{"compound": "NaCl-type SrO", "system": "-1% (001) biaxial strain", "method": "GGA-PBEsol", "strain-induced change in total energy [meV atom⁻¹]": 2.363, "average in-plane stress (tensile positive) [GPa]": -2.211}
{"compound": "low quartz (SiO₂)", "system": "+0.5% (0001) biaxial strain", "method": "non-SCC DFTB (tight binding)", "strain-induced change in total energy [meV atom⁻¹]": 0.152, "average in-plane stress (tensile positive) [GPa]": 0.381}
{"compound": "ZnO", "space_group": "F-43m", "system": "-3% biaxial strain in the (111) plane, other dimensions held", "method": "PET-MAD-S 1.6+D3(BJ) (machine-learned potential)", "strain-induced change in total energy [meV atom⁻¹]": 23.84, "average in-plane stress (tensile positive) [GPa]": -11.37}
{"compound": "MgZnO₂", "space_group": "R-3m, #166", "system": "+1.5% (0001) biaxial strain", "method": "PBE+D3(BJ)", "strain-induced change in total energy [meV atom⁻¹]": 4.903, "average in-plane stress (tensile positive) [GPa]": 5.273}
{"compound": "rutile GeO₂", "space_group": "P4₂/mnm, #136", "system": "-3.6% (001) biaxial strain", "method": "PBE+D3(BJ)", "strain-induced change in total energy [meV atom⁻¹]": 30.83, "average in-plane stress (tensile positive) [GPa]": -14.88}
{"compound": "delafossite AgInO2", "space_group": "R-3m", "system": "-0.5% biaxial strain in the (0001) plane", "method": "GGA-PBE", "strain-induced change in total energy [meV atom⁻¹]": 0.553, "average in-plane stress (tensile positive) [GPa]": -0.922}
{"compound": "Al3PAs2", "space_group": "P3m1", "system": "+2% biaxial strain in the (10-10) plane, other dimensions held", "method": "PET-OMat-S+D3(BJ) (machine-learned potential)", "strain-induced change in total energy [meV atom⁻¹]": 9.866, "average in-plane stress (tensile positive) [GPa]": 3.461}
{"compound": "zinc-blende GaAs", "space_group": "F-43m", "system": "-2.4% uniaxial strain along [110]", "method": "DFT-LDA", "strain-induced change in total energy [meV atom⁻¹]": 4.993, "uniaxial stress (+ tensile, − compressive) [GPa]": -3.045}
{"compound": "InAlPAs", "space_group": "P3m1, #156", "system": "+1.2% (0001) biaxial strain", "method": "GFN1-xTB (tight binding)", "strain-induced change in total energy [meV atom⁻¹]": 2.593, "average in-plane stress (tensile positive) [GPa]": 1.487}
{"compound": "zinc-blende AlP", "space_group": "F-43m", "system": "+2.25% shear strain between [001] and [110]", "method": "GFN1-xTB (tight binding)", "strain-induced change in total energy [meV atom⁻¹]": 1.638, "σ_shear [GPa]": 1.095}
{"compound": "Sc2InN3", "space_group": "I4/mmm", "system": "+1.5% biaxial strain in the (001) plane", "method": "GGA-PBEsol", "strain-induced change in total energy [meV atom⁻¹]": 5.835, "average in-plane stress (tensile positive) [GPa]": 5.330}
{"compound": "CaF₂", "space_group": "Fm-3m, #225", "system": "under uniaxial strain of +1.5% in the [001] direction, other dimensions fixed", "method": "r²SCAN", "strain-induced change in total energy [meV atom⁻¹]": 0.251, "uniaxial stress (+ tensile, − compressive) [GPa]": 2.539}
{"compound": "BN", "space_group": "F-43m", "system": "+1.2% uniaxial strain along [110]", "method": "PET-OMat-S (machine-learned potential)", "strain-induced change in total energy [meV atom⁻¹]": 1.944, "uniaxial stress (+ tensile, − compressive) [GPa]": 9.191}
{"compound": "B1 MgS", "system": "under uniaxial strain of +3% in the [001] direction, other dimensions fixed", "method": "revPBE+D3(BJ)", "strain-induced change in total energy [meV atom⁻¹]": 7.372, "uniaxial stress (+ tensile, − compressive) [GPa]": 4.574}
{"compound": "TiSiC₂", "space_group": "R3m, #160", "system": "+1.5% (0001) biaxial strain", "method": "r²SCAN", "strain-induced change in total energy [meV atom⁻¹]": 5.929, "average in-plane stress (tensile positive) [GPa]": 5.872}
{"compound": "B1 TiC", "system": "-0.8% (110) biaxial strain", "method": "PET-OMAD-S (machine-learned potential)", "strain-induced change in total energy [meV atom⁻¹]": 2.028, "average in-plane stress (tensile positive) [GPa]": -4.131}
{"compound": "CuAu-I GaAlAs₂", "system": "[001] axis strained uniaxially by -3.6%", "method": "GFN1-xTB (tight binding)", "strain-induced change in total energy [meV atom⁻¹]": 4.449, "uniaxial stress (+ tensile, − compressive) [GPa]": -1.629}
{"compound": "YScAlN₃", "space_group": "P3m1, #156", "system": "-3% biaxial (0001) strain at constant perpendicular cell length", "method": "SevenNet-l3i5 (machine-learned potential)", "strain-induced change in total energy [meV atom⁻¹]": 29.54, "average in-plane stress (tensile positive) [GPa]": -14.51}
{"compound": "BeTe", "space_group": "F-43m", "system": "+3.6% biaxial strain in the (110) plane, other dimensions held", "method": "GFN1-xTB (tight binding)", "strain-induced change in total energy [meV atom⁻¹]": 35.59, "average in-plane stress (tensile positive) [GPa]": 6.862}
{"compound": "O3-NaRhO₂", "space_group": "R-3m, #166", "system": "-3% (0001) biaxial strain", "method": "PET-OMat-S (machine-learned potential)", "strain-induced change in total energy [meV atom⁻¹]": 18.80, "average in-plane stress (tensile positive) [GPa]": -9.380}
{"compound": "graphite (C)", "space_group": "P6₃/mmc, #194", "system": "+1.2% (0001) biaxial strain", "method": "r²SCAN+rVV10", "strain-induced change in total energy [meV atom⁻¹]": 9.580, "average in-plane stress (tensile positive) [GPa]": 14.58}
{"compound": "GaP", "system": "-2% (111) biaxial strain", "method": "MACE-MPA-0 (machine-learned potential)", "strain-induced change in total energy [meV atom⁻¹]": 8.652, "average in-plane stress (tensile positive) [GPa]": -3.356}
{"compound": "t-ZrO₂", "system": "[110] axis strained uniaxially by +2%", "method": "PET-OMat-S (machine-learned potential)", "strain-induced change in total energy [meV atom⁻¹]": 5.397, "uniaxial stress (+ tensile, − compressive) [GPa]": 7.482}
{"compound": "cubic LaH₂", "system": "-1% (001) biaxial strain", "method": "PET-MAD-S 1.6 (machine-learned potential)", "strain-induced change in total energy [meV atom⁻¹]": 0.932, "average in-plane stress (tensile positive) [GPa]": -0.938}
{"compound": "fcc Ca", "space_group": "Fm-3m", "system": "-3% biaxial strain in the (001) plane", "method": "PET-OMAD-S (machine-learned potential)", "strain-induced change in total energy [meV atom⁻¹]": 4.628, "average in-plane stress (tensile positive) [GPa]": -0.661}
{"compound": "GaAl₃N₄", "space_group": "I-42m, #121", "system": "-4.5% (100) biaxial strain", "method": "SevenNet-0+D3(BJ) (machine-learned potential)", "strain-induced change in total energy [meV atom⁻¹]": 35.73, "average in-plane stress (tensile positive) [GPa]": -12.76}
{"compound": "hexagonal diamond Si", "space_group": "P63/mmc", "system": "+2.4% uniaxial strain along [11-20], other dimensions held", "method": "modified Tersoff (force field)", "strain-induced change in total energy [meV atom⁻¹]": 6.677, "uniaxial stress (+ tensile, − compressive) [GPa]": 4.387}
{"compound": "alpha-GeTe", "system": "-0.75% (0001) biaxial strain", "method": "rSCAN", "strain-induced change in total energy [meV atom⁻¹]": 1.015, "average in-plane stress (tensile positive) [GPa]": -0.708}
{"compound": "CaCN2", "space_group": "R-3m", "system": "+1.5% uniaxial strain along [0001]", "method": "GGA-PBEsol", "strain-induced change in total energy [meV atom⁻¹]": 1.684, "uniaxial stress (+ tensile, − compressive) [GPa]": 2.583}
{"compound": "rock-salt ScSe", "space_group": "Fm-3m", "system": "-0.75% uniaxial strain along [110]", "method": "SevenNet-l3i5 (machine-learned potential)", "strain-induced change in total energy [meV atom⁻¹]": 0.197, "uniaxial stress (+ tensile, − compressive) [GPa]": -0.411}
{"compound": "δ-Al₃Ni₂", "system": "[0001] axis strained uniaxially by +2%", "method": "EAM (force field)", "strain-induced change in total energy [meV atom⁻¹]": 1.617, "uniaxial stress (+ tensile, − compressive) [GPa]": 1.617}
{"compound": "rutile SnO2", "space_group": "P42/mnm", "system": "+0.5% uniaxial strain along [001]", "method": "rigid-ion Morse (force field)", "strain-induced change in total energy [meV atom⁻¹]": 0.329, "uniaxial stress (+ tensile, − compressive) [GPa]": 1.749}